First-principles data

Q: What does r2SCAN give for a (111) slab of Cs2CuSbCl6 (Fm-3m)?
A: The ionization potential is 4.36 eV.

Task: estimate the r2SCAN+rVV10 result for a (010) slab of In13P11S3 (Cc).
Answer: ionization potential 5.75 eV

Task: estimate the r2SCAN+rVV10 result for a (010) slab of SiNBr (Pca2_1).
Answer: ionization potential 6.85 eV

Task: estimate the r2SCAN result for a (001) slab of K3LiSiO4 (P2_1/c).
Answer: ionization potential 3.24 eV

Task: estimate the r2SCAN result for a (010) slab of Cs2NaAlBi2 (Ibam).
Answer: ionization potential 1.98 eV

Task: estimate the r2SCAN result for the (101) surface of TlAg2AsS4 (I-42m).
Answer: ionization potential 4.75 eV

Task: estimate the r2SCAN+rVV10 result for a (010) slab of InGaS3 (Pnnm).
Answer: ionization potential 7.05 eV

Task: estimate the r2SCAN result for a (111) slab of cubic lithium sulfide.
Answer: ionization potential 4.80 eV